(001) NaCl-type NaH surface, d_slab = 14.3 Å by DFT-PBEsol => electron affinity 0.92 eV
(010) orthorhombic CuBSe2 surface (Pna2_1), d_slab = 7.3 Å by HLE16 => electron affinity 4.46 eV
K2SbBr5 (C2), (001) surface, 15.7 Å film by hybrid DFT (HSE06) => electron affinity 3.90 eV
(110) cubic Cs3IrH6 surface (Fm-3m), d_slab = 9.5 Å by DFT-PBEsol => electron affinity 1.69 eV
SrIn2I4 (C2/m), (100) surface, 18.2 Å film by HSE12 => electron affinity 2.91 eV
(100) tetragonal CsAlTe2 surface (I4/mcm), d_slab = 9.0 Å by DFT (r2SCAN) => electron affinity 2.68 eV
CuInS2, (010) film, about 8 Å thick (on the ordered crystal's own axes) by WC => electron affinity 4.37 eV
(100) tetragonal Ag2InGaTe4 surface (I-42m), d_slab = 6.3 Å by WC => electron affinity 3.72 eV
(100) orthorhombic La2OSe2 surface (Cmc2_1), d_slab = 6.2 Å by HISS+SOC => electron affinity 2.25 eV
(010) monoclinic NaSnF2Br surface (P2_1/m), d_slab = 4.0 Å by DFT (LDA) => electron affinity 2.31 eV
(010) monoclinic LuHOSe surface (P2_1/m), d_slab = 5.8 Å by hybrid DFT (HSE06) => electron affinity 2.17 eV
Zr4SnSe10, 2D slab by hybrid DFT (HSE06) => electron affinity 5.26 eV
CoCl3, 2D slab by hybrid DFT (HSE06) => electron affinity 4.63 eV
(010) orthorhombic GaTaO4 surface (Pbcn), d_slab = 5.8 Å by r2SCAN+D3(BJ) => electron affinity 3.50 eV
(001) monoclinic CsAuSe2S surface (C2/c), d_slab = 10.6 Å by DFT (LDA) => electron affinity 3.53 eV
(11-20) rhombohedral Sr2AsI surface (R-3m), d_slab = 4.6 Å by HISS => electron affinity 2.10 eV
Th2N2S (P-3m1), (11-20) surface, 8.0 Å film by hybrid DFT (HSE06) => electron affinity 1.76 eV
(11-20) trigonal NaAg2TlSe2 surface (P-3m1), d_slab = 8.9 Å by MS1 => electron affinity 3.54 eV
(010) monoclinic KSnH surface (P2_1/m), d_slab = 9.2 Å by sX-LDA => electron affinity 2.89 eV
Ga2Ge2O7 (C2/m), (010) surface, 4.3 Å film by DFT-PBEsol => electron affinity 4.52 eV
(11-20) rhombohedral NaScS2 surface (R-3m), d_slab = 7.4 Å by r2SCAN+rVV10 => electron affinity 3.03 eV
NbSn3S8, sheet by HSE12 (remark: doubtful: the k-points may have missed a band edge, or a crossing of bands) => electron affinity 5.75 eV
(100) tetragonal Cd3Zn2SeTe4 surface (I-4m2), d_slab = 8.8 Å by DFT-PBEsol => electron affinity 3.91 eV
Li4CaSb2 (R-3m), (10-11) surface, 7.9 Å film by DFT (r2SCAN) => electron affinity 1.54 eV